First-principles data

1. tetragonal SnPt4(100) slab (I4/m, No. 87), film 9.4 angstroms in thickness: r2SCAN+SOC (remark: doubtful: it includes the strain energy of another functional's geometry) γ_surf 1.48 J/m2
2. V3S4 (P63/m): HISS DOS within ~0.4 eV of EF 0.156 states/eV per atom
3. tetragonal Co3Ru3Ta2 (P4mm, No. 99), neutral Ru-on-Co antisite (next to 4 Co, 4 Ru and 4 Ta), 32-atom simulation cell: DFT (r2SCAN) DOS within ~0.4 eV of EF 1.012 states/eV per atom
4. tetragonal AuPt2Hf(110) slab (P4/mmm, No. 123), film 12.2 angstroms in thickness: HSE12 (remark: doubtful: it includes the strain energy of another functional's geometry) γ_surf 1.48 J/m2
5. tetragonal Cu3Au2(110) slab (I4/mmm, No. 139), film 8.6 angstroms in thickness: AM05 workfunction 4.96 eV
6. YAuO2 (R-3m): SG4 computed band gap 2.58 eV
7. monoclinic ZnNaCsS2 (C2/c, No. 15): PET-OMAD-S (machine-learned potential) cell volume per atom 25.7 Å3/atom
8. monoclinic CdLiCsO2 (C2/m, No. 12), neutral interstitial H, 30-atom simulation cell: DFT (r2SCAN) maximum host-atom displacement Δr_max 0.433 Å
9. monoclinic PtSnS4 (C2/m, No. 12): OFR2 median photon energy of the optical transitions 3.668 eV
10. rhombohedral Nb3TaTi3C7 (R3m, No. 160), Cl-on-C substitution (site 5 of 7), x_Cl = 3.57%: DFT (PBEsol) (remark: doubtful: the average over energy may be far from the value at the Fermi level itself, and can even change the other way) DOS within ~0.4 eV of EF 0.290 states/eV per atom
11. monoclinic TaZr2HfSe8 (C2/m, No. 12), P-on-Se substitution (site 4 of 4), 1/16 substitution: HSE06+D3(BJ) DOS within ~0.4 eV of EF 0.233 states/eV per atom
12. Fr5Br4I (Immm), (100) surface, 10.5 Å film: HSEsol E_vac − E_CBM 1.59 eV